Computed values

Task: estimate the LDA result for Pca2₁ ZrO2 with 3.12% Ba on cation sites, compensated by vacancies on 1.56% of O sites ((111) film at -3% biaxial strain, one quasi-random Zr31BaO63 cell, uniform polarization reversal with oxygen crossing the cation planes, through Pbcm) (remark: not checked against measurements).
Answer: switching barrier 95.7 meV per formula unit, energy of the reversed state relative to the start, with the dopants left in place -9.6 meV per formula unit and spontaneous polarization (half the charge switched along c) 59.8 μC/cm²

Q: What does LAK on r2SCAN geometries give for a Zn atom (bonded to 4 O; 2.64 Å from the defect) (the higher in coupling of 2 such) at interstitial H (charge +1; as a hydroxyl; nearest metals Zn at 2.5 Å, Zn at 2.5 Å, Zn at 2.6 Å, Zn at 2.6 Å and Zn at 2.6 Å) in indium zinc oxide (amorphous, 1 In per 3 Zn) (remark: such values missed their lab check; a learned potential made the glass; includes a lasting rearrangement of the glass)?
A: The quadrupole coupling C_Q of ⁶⁷Zn is 19.2 MHz.

Task: estimate the r2SCAN+rVV10 result for planar-constrained hexagonal h-Al0.75Sc0.25N with 12.5% of the cations replaced by La (stress-free, one quasi-random Al30Sc12La6N48 cell) (remark: not checked against measurements).
Answer: energy relative to the wurtzite phase 162.7 meV per formula unit

Task: estimate the ωB97M-V/C-PCM//B3LYP-D4 result for the aqueous cleavage of the B-O bond of B(OH)2-OSi(OH)3 (a cluster model of borosilicate glass) by HF with acetic acid (3 further explicit waters, etchant at 1 mol/L, its parts already together, associative path) (remark: this method missed its lab check).
Answer: Gibbs energy barrier at 25 °C (largest rise from the reactants or any minimum reached first) 45.4 kJ/mol and log10 of the Eyring rate per bond in s⁻¹ (25 °C, 1 mol/L of preassociated etchant) 4.8

Task: estimate the r2SCAN+rVV10 result for a free-standing (110) slab of monoclinic (P21/c) HfO2 with 8 cation layers (with 1 HCl taken up on each face per 38 Å² cell) (remark: the same calculation in HSE06 missed its lab check; sensitive to the arrangement of H; the k-mesh can miss a band edge).
Answer: ionisation energy (from the bulk band edge, mean of both faces) 8.19 eV

Task: estimate the r²SCAN result for an O atom (bonded to 1 Ga and 2 Zn; 3.89 Å from the defect) at an O vacancy holding two H (charge +2; as one H on metal and a hydroxyl; the missing O was bonded to 2 In and 1 Ga; nearest metals Ga at 1.9 Å, In at 2.0 Å, In at 2.3 Å, Ga at 3.3 Å and Zn at 3.6 Å) in InGaZnO4 (amorphous, quench rate = 3 K/ps) (remark: such values missed their lab check; a learned potential made the glass).
Answer: quadrupole coupling C_Q of ¹⁷O 5.78 MHz and field-gradient asymmetry η 0.49

Q: What does PBEsol ΔSCF on r2SCAN+rVV10 geometries give for a surface Ni atom (bonded to 5 Si, and to Al of the adsorbate; 0.1 Å below the adsorbate-free surface's top heavy atom) beside intact adsorbed AlEt3 on bare NiSi(010), in the setting Pnma, whose b is the shortest axis (coverage 0.89 per nm²) (remark: its lab check passed, but had no case like this; the thin slab distorts; the surface is metastable, as it has a lower form; its calibration, in a metal, may not carry over; at best metastable, as a reacted form is lower)?
A: The core-level Ni 2p3/2 binding energy (from the Fermi level, calibrated to one measured line) is 853.13 eV.

Q: What does r2SCAN on r2SCAN+rVV10 geometries give for a C atom (in C9H16HfN2; bonded to 3 H and N; one of 3 alike) of the adsorbed product of the step O-Hf(C5H5)(NMe2)2* + H → O-Hf(C5H5)(NMe2)(NMeCH2)* + H2 (earlier: HfCp(NMe2)3 binds at O-H and loses NMe2 as HNMe2) on OH-terminated α-cristobalite SiO2(101) bearing 4.9 single Si–OH groups per square nanometer (coverage 0.61 per nm²) (remark: the product may have lower forms)?
A: The Bader charge of C (ground state) is 0.35 e, the Bader charge of C (with the core hole, counting its charge) is -0.78 e, the adsorbate's gain of Bader electrons with the core hole (which overstates the charge transfer) is 0.09 and the range of the initial-state C 1s shifts over the like atoms (highest less lowest) is 0.30 eV.

Q: What does detailed balance with unit sticking on optB88-vdW//rev-vdW-DF2 give for TiCl3 adsorbed on Al-terminated Al3Ti(110) (remark: the same calculation in rev-vdW-DF2 missed its lab check on binding energies)?
A: The log10 of the desorption rate constant in s⁻¹ (200 °C) is -9.4, the log10 of the desorption rate constant in s⁻¹ (300 °C) is -4.7 and the log10 of the desorption rate constant in s⁻¹ (400 °C) is -1.5.

Q: What does ωB97M-V/SMD//B3LYP-D4 with no outer waters give for the aqueous equilibrium [BiF2(H2O)5]⁺ + F⁻ ⇌ [BiF3(H2O)2] + 3 H2O (remark: this method missed its lab check; the method's mean absolute error on like measurements is 8.1 log units)?
A: The log10 of the binding constant at 25 °C is 20.0 and the standard Gibbs energy of reaction at 25 °C is -114.2 kJ/mol.

Q: What does r²SCAN give for an In atom (bonded to 5 O; 2.87 Å from the defect) at interstitial H (charge +1; as a hydroxyl; nearest metals Zn at 2.5 Å, In at 2.6 Å, In at 2.7 Å, In at 2.9 Å and In at 3.2 Å) in amorphous In-Ga-Zn-O (In:Ga:Zn = 2:1:1) (remark: not checked against measurements; a learned potential made the glass; without the cell's charged background, about 0.2 eV higher per unit of positive charge; with the core hole its sign may differ)?
A: The initial-state In 1s binding-energy shift (relative to its element's mean in the defect-free film) is -0.32 eV and the initial-state In 1s binding-energy shift (relative to the same atom without the defect) is 0.12 eV.

Q: What does HSE give for Hf_i diffusion in hexagonal La2O3 in P-3m1 (path: the lowest for long-range travel within one plane, charge +4) (remark: not checked against measurements)?
A: The migration barrier is 1.57 eV, the migration volume (positive if pressure raises the barrier) is 6.1 Å³, the slope of the migration barrier with tensile biaxial strain in the (001) plane is -76 meV/%, the slope of the migration barrier with tensile strain under uniaxial stress along [100] (minimum over orientations) is -78 meV/% and the slope of the migration barrier with tensile strain under uniaxial stress along [100] (maximum over orientations) is 38 meV/%.

Task: estimate the ωB97X-D3(BJ) result for gas-phase silyl group transfer between PtCl2(CO)2 and Si2H6 producing Pt(SiH3)Cl(CO)2 and SiH3Cl.
Answer: reaction entropy at 298 K and 1 bar 10.3 J/(mol K) and zero-point contribution to the reaction enthalpy 2.1 kJ/mol

Q: What does ωB97X-D3(BJ) give for the product complex of the gas-phase silylation Al(CH3CH(CH3)O)(CH3)2 + Si2H6 → Al(SiH3)(CH3)2 + SiH3OCH(CH3)2 (singlet)?
A: The entropy at 298 K and 1 bar relative to the separated reactants is -175.2 J/(mol K) and the total Hirshfeld charge on the first reactant's atoms is 0.01 e.

Q: What does HSE06+rVV10 on r2SCAN+rVV10 geometries give for Mn adatom on a free-standing 1H-WS2 monolayer with two neighbouring V_S2 column vacancies, top and bottom S missing in each (remark: the same calculation in r2SCAN+rVV10 missed its lab check)?
A: The binding energy (at its deepest site, against the free atom, positive if bound) is 2.89 eV, the energy relative to the free atom (at the transition state for passing through) is 0.54 eV, the energy relative to an adatom on the pristine sheet (at its deepest site) is -2.56 eV and the energy relative to an adatom on the pristine sheet (at the transition state for passing through) is 0.87 eV.

Task: estimate the RPBE on rescaled r2SCAN geometries result for a free-standing 1.79 nm thick (100) film of Cu in Fm-3m (10 atomic layers, 300 K, current along [011]) (remark: not checked against measurements).
Answer: ballistic conductance per width (Fermi level shifted by -0.2 eV) 24.8 G₀/nm, ballistic conductance per width (Fermi level shifted by -0.1 eV) 25.2 G₀/nm, ballistic conductance per width (Fermi level shifted by +0.1 eV) 26.6 G₀/nm and ballistic conductance per width (Fermi level shifted by +0.2 eV) 26.8 G₀/nm

Task: estimate the r2SCAN on r2SCAN+rVV10 geometries result for a C atom (in C4H9O; bonded to 2 H and 2 C; one of 2 alike) of reacted butanal (turned into C4H9O (with H from the slab, on Ru)) on Ru(0001) surface with a monolayer of hydrogen adsorbed at fcc hollow sites (coverage 0.99 per nm²) (remark: other products may be lower).
Answer: Bader charge of C (ground state) 0.09 e and range of the initial-state C 1s shifts over the like atoms (highest less lowest) 0.23 eV

Q: What does rev-vdW-DF2 give for the reaction SiH2CH3* → CH3* + SiH2* on Sc/Si-terminated ScSi(010) (axes c < a < b) (remark: not checked against measurements; the program warned about an electronic state)?
A: The reaction energy (each species adsorbed separately) is 0.03 eV.

Task: estimate the ωB97M-V//ωB97X-D3(BJ) result for the dissociation of RuOI⁻ into RuI and O⁻ in the gas phase (remark: not checked against measurements; unsure, as CCSD(T) disagrees).
Answer: dissociation energy at 0 K 5.58 eV

Task: estimate the PBE0-D3(BJ)//ωB97X-D3(BJ) result for the gas-phase dissociative ionization e⁻ + Si(nPr)(OMe)3 → Si(nPr)(OMe)2 + OCH3⁺ (rearranged) + 2 e⁻ (remark: not checked against measurements).
Answer: thermochemical threshold energy at 0 K 12.30 eV

Q: What does r2SCAN+rVV10 give for a surface O atom (bonded to Si, and to Hf of the adsorbate; level with the adsorbate-free surface's top heavy atom; one of 2 alike) beside the adsorbed product of the step O-H* + O-HfCl3* → (O)2HfCl2* + HCl (earlier: HfCl4 binds at O-H and loses Cl as HCl) on Si(100)-(2×1), with one OH and one H on each dimer, and every OH on the same side of the row (coverage 0.85 per nm²) (remark: the product may have lower forms)?
A: The bond length O-Si is 1.67 Å and the bond length O-Hf (to the adsorbate) is 1.92 Å.

Task: estimate the transition-state theory on r2SCAN+rVV10 result for the reaction O-H* + HfCp2Cl2 → O-Hf(C5H5)2Cl* + HCl (HfCp2Cl2 = dichlorobis(cyclopentadienyl)hafnium) on TiN(111) capped by 1 ML O in the next-layer N positions, with one in three O bearing H (0.93 nm² cell, gas at 10 Pa) (remark: this method missed its lab check on sticking probabilities; a lower path may exist).
Answer: Arrhenius activation energy of the reaction from the adsorbed state (250 °C) 1.41 eV, log10 of the prefactor of the reaction from the adsorbed state in s⁻¹ (250 °C) 11.3, log10 of the rate constant of the reaction from the adsorbed state in s⁻¹ (250 °C) -2.2, log10 of the reverse rate constant in s⁻¹ (250 °C) 8.7 and log10 of the reaction probability per collision (250 °C) -10.9

Q: What does r2SCAN ΔSCF on r2SCAN+rVV10 geometries give for a C atom (in C2H5Zn; bonded to 2 H, C and Zn) of reacted ZnEt2 (split into C2H5Zn (on O) and C2H5 (on Al)) on amorphous Al2O3 with 7.2 OH per nm² (coverage 0.45 per nm²) (remark: its lab check passed, but had no case like this; one small patch, and a learned potential made the glass; the surface is metastable, as it has a lower form; other products may be lower)?
A: The core-level C 1s binding energy (from the vacuum level of the adsorbate-free surface, calibrated to one measured line) is 288.49 eV.

Task: estimate the LAK result for Zr2Ni7 intermetallic in C2/m (r2SCAN structure, axes a < c < b).
Answer: product ρλ of resistivity and mean free path (constant mean free path, from the conductivity's mean over directions) 12.9 ×10⁻¹⁶ Ω m²

Task: estimate the ωB97X-D3(BJ) result for gaseous OsF⁻ (quintet, anion of: osmium monofluoride).
Answer: Os-F distance 2.007 Å

Q: What does ωB97M-V//ωB97X-D3(BJ) give for the gas-phase electron-impact dissociative ionization e + CF3CH2OH → CF2CH2OH⁺ + F + 2e (parent molecule: 2,2,2-trifluoroethanol)?
A: The thermochemical threshold energy at 0 K is 13.20 eV.

Q: What does binary-encounter-Bethe (BEB) theory on Hartree-Fock orbitals with an ωB97M-V threshold give for gaseous Zn(Me-amd) (name: (N,N'-dimethylacetamidinato)zinc) (remark: not checked against measurements)?
A: The peak total electron-impact ionization cross section is 17.0 Å² and the electron energy at the peak of the ionization cross section is 78 eV.

Q: What does ωB97M-V//ωB97X-D3(BJ) give for gaseous Te(SiH3)Cl (name: chloro(silyl)tellurium)?
A: The change in the cation's energy on relaxing from the neutral's geometry is -0.20 eV and the change in the anion's energy on relaxing from the neutral's geometry is -1.11 eV.

Q: What does HISS give for an O vacancy with added S near the interface of amorphous SiO2 on amorphous InGaZnO4 (0.8 Å into the amorphous InGaZnO4 from interface 1) (remark: one site in one model; a lower structure may be missing; includes a wider rearrangement of the stack; an unsure charge correction; not checked against measurements)?
A: The passivation reaction energy (negative if exothermic) exchanging atoms with orthorhombic S8 (Fermi level at mid-gap of amorphous InGaZnO4) is -0.15 eV and the passivation reaction energy (negative if exothermic) from H2S, releasing H2 (Fermi level at mid-gap of amorphous InGaZnO4) is 0.35 eV.

Q: What does GGA-PBEsol give for Pca2₁ HfO2 with 6.25% Ba on cation sites, compensated by vacancies on 3.12% of O sites (stress-free, one quasi-random Hf30Ba2O62 cell) (remark: not checked against measurements)?
A: The mean optical permittivity is 5.08.

Q: What does r²SCAN give for an O atom (bonded to 2 In and 2 Zn; 2.79 Å from the defect) at interstitial H (charge +1; as a hydroxyl; nearest metals Zn at 2.3 Å, Zn at 2.5 Å, In at 2.7 Å, Zn at 2.7 Å and In at 2.9 Å) in indium zinc oxide (amorphous, 1 In per 1 Zn) (remark: such values missed their lab check; a learned potential made the glass; includes a lasting rearrangement of the glass)?
A: The quadrupole coupling C_Q of ¹⁷O is 2.96 MHz and the field-gradient asymmetry η is 0.42.

Task: estimate the r²SCAN result for a defect pair of an As monovacancy and H in an interstitial position in AlAs (aluminum arsenide) (charge -2, Cs symmetry, local vibrational mode: the highest of 4, mainly a stretch of Al-H) (remark: rough, as the stretch pulls hard on its neighbours).
Answer: isotope shift of the harmonic wavenumber (D in place of the defect's H) -531.9 cm-1 and harmonic H/D wavenumber ratio (D in place of the defect's H) 1.401